Calculated properties

[r²SCAN] hexagonal ScHBr2 [P6_3/mmc]: net magnetic moment μ = 0.00 μB per atom
[r²SCAN] Ta14N14H [P-6]: net magnetic moment μ = 0.00 μB per atom
[r²SCAN] W2Mo2C3O2 [R-3m]: net magnetic moment μ = 0.00 μB per atom
[r2SCANh] kesterite Cu2ZnGeS4: net magnetic moment μ = 0.00 μB per atom
[r²SCAN] trigonal MgAl2O4 [P3m1]: net magnetic moment μ = 0.00 μB per atom
[HSEsol] ZrTa2O7 [C2/c]: net magnetic moment μ = 0.00 μB per atom
[GGA-PBEsol] tetragonal CeZr2C2N [P4/nmm]: net magnetic moment μ = 0.00 μB per atom
[r²SCAN] orthorhombic La2O3 [Pnma]: net magnetic moment μ = 0.00 μB per atom
[r2SCAN+rVV10] orthorhombic Bi6CuZr6S19Cl5 [Pmn2_1]: net magnetic moment μ = 0.00 μB per atom
[HSEsol] MgAg7BeIn23As16Se16 [P1]: net magnetic moment μ = 0.00 μB per atom
[r²SCAN] orthorhombic LiPaO3 [Cmcm]: net magnetic moment μ = 0.00 μB per atom
[r2SCAN+rVV10] rhombohedral Ir8As8Te3Se5 [R3]: net magnetic moment μ = 0.00 μB per atom
[r2SCAN+rVV10] monoclinic Cu2CdGeTeSe3 [Cm]: net magnetic moment μ = 0.00 μB per atom
[r2SCAN+rVV10] sodalite-type ZnSe: net magnetic moment μ = 0.00 μB per atom
[r2SCANh] monoclinic Lu12AgTa3O28 [P2]: net magnetic moment μ = 0.00 μB per atom
[r²SCAN] K3Ir6Ge5Si [Imm2]: net magnetic moment μ = 0.00 μB per atom
[r²SCAN] tetragonal Y2Co14B [P4_2/mnm]: net magnetic moment μ = 1.27 μB per atom [observed: saturation moment per atom = 1.08 μB (295 K)]
[r²SCAN] orthorhombic Ni10Ge2BTe3 [Amm2] (remark: the magnetic order is undecided): net magnetic moment μ = 0.06 μB per atom
[r²SCAN] monoclinic InAlP2 [Cm]: net magnetic moment μ = 0.00 μB per atom
[HSE] cubic WMoO6 [P-43m]: net magnetic moment μ = 0.00 μB per atom
[r²SCAN] monoclinic SrLa7Cr4Ru4O24 [Pm] (remark: the magnetic order is undecided): net magnetic moment μ = 0.12 μB per atom
[r2SCAN+rVV10] tetragonal BeHfTe [P4/nmm]: net magnetic moment μ = 0.00 μB per atom
[r²SCAN] Cu6Ni2O7 [Fm-3m]: net magnetic moment μ = 0.23 μB per atom
[HSE] ZrAl8C7 [R-3m]: net magnetic moment μ = 0.00 μB per atom